First-principles data

[transition-state theory on r²SCAN+rVV10 (no better than guessing on published processes)] Si(100)-(2×1), with one H on each dimer atom versus amorphous SiO2 with 4.1 OH per nm², initial uptake of tricarbonyl(trimethylenemethane)ruthenium after the inhibitor trimethoxy(propyl)silane (100 Pa; a layer with a one-molecule gap in each cell wherever it stays), precursor at 10 Pa (remark: this method missed its lab check on sticking probabilities; first steps on ideal surfaces, not a film's selectivity; one patch of a glass that a learned potential made; the limits are for a further step that takes 1 s or no time; the reference surface relaxed to a lower form; the slab has a lower form; this approach missed its lab check on selectivity; uptake on H-terminated Si is rough): lower bound for the base-10 logarithm of the ratio of uptake rates on H-passivated Si versus SiO2 at 250 °C = -7.7, lower bound for the base-10 logarithm of the ratio of uptake rates on H-passivated Si versus SiO2 at 350 °C = -6.6, upper-bound log10 relative uptake rate on H-passivated Si with respect to SiO2 at 250 °C = -6.2, upper-bound log10 relative uptake rate on H-passivated Si with respect to SiO2 at 350 °C = -3.3